[PET-OMat-S (machine-learned potential)] Cs₂GeClBr₅ (space group I4mm, No. 107): volume per atom = 37.3 Å3/atom
[DFT-PBEsol] NdCuO3 (space group Pm-3m): magnetic moment = 0.57 μB per atom
[hybrid DFT (HSE06)] MgLaYO₄ (space group Aem2, No. 39): calculated smallest direct gap = 5.420 eV
[DFT (r2SCAN)] Mn₂Zn₅Ga (space group Pbam, No. 55): longitudinal sound velocity vl (polycrystalline) = 4.878 km s⁻¹, transverse elastic wave velocity in the polycrystal = 2.799 km s⁻¹, Debye temperature from elastic constants = 385.7 K
[DFT-PBEsol] Pt₃Ni (space group P4/mmm, No. 123), +1.6% uniaxial strain along [001], other dimensions held: nearest-neighbor distance averaged over all atoms = 2.637 Å, minimum first-shell coordination distance d_min of Pt = 2.607 Å, d_max from Pt to its first coordination shell = 2.820 Å
[vdW-DF-cx] AlBrI₂ (space group P1̄, No. 2) (remark: doubtful: it includes the strain energy of another functional's geometry): formation energy per atom = -1.17 eV atom⁻¹
[DFT-PBEsol] Co4N (space group Pm-3m), +1% uniaxial strain along [001]: density = 8.351 g/cm^3, nearest-neighbor distance averaged over all atoms = 1.986 Å, minimum first-shell coordination distance d_min of N = 1.830 Å, d_max from N to its first coordination shell = 1.853 Å, mean ε_trans = -0.237 %
[DFT-PBEsol] Rh₂Pt₃Cu₂ (space group R3m, No. 160), at 4 GPa: calculated band gap Eg = 0.00 eV
[DFT (r2SCAN)] Co₂Cu₂GaSb (space group P6̄m2, No. 187) (remark: doubtful: it includes the strain energy of another functional's geometry): formation energy per atom = 0.13 eV atom⁻¹
[DFT (LDA)] La₂CrAlO₆ (space group P4/mmm, No. 123) (remark: not the ground state): maximum atom-resolved spin moment = 2.796 μ_B
[WC] Zr₂GeC MAX phase, +2.25% biaxial strain in the (0001) plane: density of electronic states g(E) within roughly 0.2 eV on either side of the Fermi level = 0.401 states/eV per atom
[PBEsol+SOC] L12 VRh₃, -0.8% biaxial strain in the (001) plane: ⟨vF⟩ = 4.736 10⁵ m/s